- copper indium gallium oxide (Cu4In3GaO8) [No. 10], neutral Va_O defect (site 2 of 4), 32-atom supercell, referenced to the pure elements: r2SCAN E_f 4.23 eV
- Cs4O5At [I4], neutral Cs vacancy, 30-atom cell: PBEsol (remark: doubtful: the average over energy may be far from the value at the Fermi level itself, and can even change the other way) DOS near E_F (about ±0.4 eV) 0.279 states/eV per atom
- niobium boride (NbB3) [No. 15]: MACE-MPA-0 (machine-learned potential) arithmetic mean of the Voigt and Reuss shear moduli 112.3 GPa, aggregate Young's modulus Y (VRH) 300.9 GPa, Poisson's ratio (Voigt–Reuss–Hill average) 0.340
- titanium manganese sulfide (Ti2MnS6) [No. 12]: r2SCAN magnetization M 0.33 Bohr magnetons per atom
- Nb3Ta2CN4 [No. 187], Zr_Nb defect (site 2 of 2), 1 in every 12 substituted: mBEEF DOS near E_F (about ±0.4 eV) 0.348 states/eV per atom
- SnB2TiO6 [No. 148]: PBEsol calculated widest gap in the density of states around E_F 1.902 eV, calculated E_gap (HOMO-LUMO) 1.902 eV
- MoWSTe3 [No. 11]: GLLB-SC (remark: doubtful) effective mass of electrons 0.65 m₀
- RuWO5 [Amm2], Se substituting for O (next to 2 Ru and 1 W), 1 in 20: r2SCAN (remark: doubtful: the cells may differ in a second way, such as a distortion that only some of them made, so their differences needn't come from the stated change) DOS near E_F (about ±0.4 eV) 0.216 states/eV per atom